Simulation summary

dehydrated amorphous SiO2 with strained, exposed Si sites and 1.4 free OH/nm², C atom (in C5HF6O2; bonded to 3 F and C; C-F 1.33 to 1.35 Å, C-C 1.52 Å) of reacted hexafluoroacetylacetone (enol) (split into C5HF6O2 (on Si) and H (on O)), coverage 0.69 per nm²
functional: r2SCAN ΔSCF on r2SCAN+rVV10 geometries
remark: its lab check passed, but had no case like this; one small patch, and a learned potential made the glass; the surface is metastable, as it has a lower form; other products may be lower
C 1s XPS peak position on a binding-energy scale zeroed at the adsorbate-free surface's vacuum level and calibrated with one measured line: 298.45 eV